compound, space group, system, theory, remark, result
CCa6Mg2N, "P4/mmm, no. 123", at 2 GPa, HSE06, -, mean density of states in a window of roughly ±0.2 eV centred on E_F 0.660 states/eV per atom
Ti6PdPt, Pm-3, -, EAM (force field), -, bulk elastic modulus 128 GPa
Sr4Ir4Ga2SiGe, I4mm, +2.4% uniaxial strain along [100], TM, -, mean density of states in a window of roughly ±0.4 eV centred on E_F 0.488 states/eV per atom
Li4O4Rh, "I4/m, no. 87", -, PBEsol, -, bulk elastic modulus 62 GPa
AlMn, "P4/mmm, no. 123", -, PET-OMat-S (machine-learned potential), not the ground state; doubtful: it relaxed to a cell whose proportions differ from the given one's by over 8%, V/N 13.3 Å3/atom
Ba3Fe2RuSe9, "P-3m1, no. 164", -, r2SCAN, -, net magnetic moment μ 0.75 μB/atom
WTiSi2C4, P3m1, P3m1 order with 10% unlike pairs, PET-OMAD-S (machine-learned potential), -, V/N 11.5 Å3/atom
CuLi2S4Sb, "Pc, no. 7", -, r2SCAN, -, formation energy per atom -0.78 eV atom⁻¹
AuGdMg2, "I4/mmm, no. 139", -, r2SCAN, -, formation energy per atom -0.31 eV atom⁻¹
Ge2IrLiO6, "R3, no. 146", -, MACE-MPA-0 (machine-learned potential), without LO-TO splitting, highest Γ-point phonon frequency 592 1/cm
In3Mn2Pt, "P4/mmm, no. 123", -, PBEsol+SOC, -, net magnetic moment μ 1.09 μB/atom
Fe4Mo3NbTi4, "P2/m, no. 10", at 4 GPa, r2SCAN, -, calculated E_gap 0.00 eV